Computed values

[transition-state theory on r²SCAN+rVV10] otherwise H-covered Si(001)-2×1, reaction SiHCl3(g) → SiCl3* + H* (dissociative adsorption) at the two atoms of one dimer (bare Si and bare Si), 2.36 nm² cell (remark: this method missed its lab check on barriers): log10 of the reaction rate per free site in s⁻¹ from the gas at 1 Torr and 400 °C = 1.0, log10 of the reaction rate per free site in s⁻¹ from the gas at 1 Torr and 600 °C = 1.1, log10 of the reaction rate per free site in s⁻¹ from the gas at 1 Torr and 800 °C = 1.2, log10 of the reaction rate per free site in s⁻¹ from the gas at 1 Torr and 1000 °C = 1.4, log₁₀ of the first-order rate constant for reaction from the adsorbed state, in s⁻¹, at 400 °C = 9.7, log₁₀ of the first-order rate constant for reaction from the adsorbed state, in s⁻¹, at 600 °C = 10.2
[r²SCAN+rVV10//rev-vdW-DF2] the reaction CCHCHCHO* + O* → CCHCHCO* + OH* on Ru(10-11) (remark: the same calculation in rev-vdW-DF2 missed its lab check): barrier height from the separately adsorbed reactants = 1.51 eV
[r²SCAN+rVV10//rev-vdW-DF2] SiH3OC(CH3)(CHC(CH3)(O))* → acac* + SiH3* on the Si-terminated IrSi(011) surface (b < a < c), acac: acetylacetonate (remark: the same calculation in rev-vdW-DF2 missed its lab check; a lower, chelated state may have been missed; the path may rise further; it probably has a faster way to split; only an estimate, as no saddle converged; further bonds break past the saddle): Ea from the adsorbed reactant = 1.01 eV
[PBEsol] zinc-blende aluminum monophosphide, In-on-Al substitution, charge-neutral: onsite force constant Φii of the indium atom along any direction = 9.8 eV/Å²